With rev-vdW-DF2, we obtain for solid Ni(C12H28NP2Se)2 (C12H28NP2Se has SMILES CC(C)P(N=P([Se-])(C(C)C)C(C)C)C(C)C) (crystal of discrete molecules packed in P21/c, 2 f.u. in the primitive cell) a dens. of 1.517 g cm⁻³ and a unit-cell length along the unique axis of 19.570 angstrom.